Calculated properties

formula & case & functional & remark & O 1s binding energy shift in the initial-state approximation, relative to the O mean in the pristine film [eV] \\
\hline
low-density a-InGaZnO4 model with ρ = 4.75 g·cm⁻³ & O atom (neighbours Ga at 1.87 Å (which has 4 O), In at 2.09 Å (6 O), In at 2.12 Å (5 O)), undefected host, quenched structure no. 5 & r²SCAN & not checked against measurements; a learned potential made the glass & -0.36 \\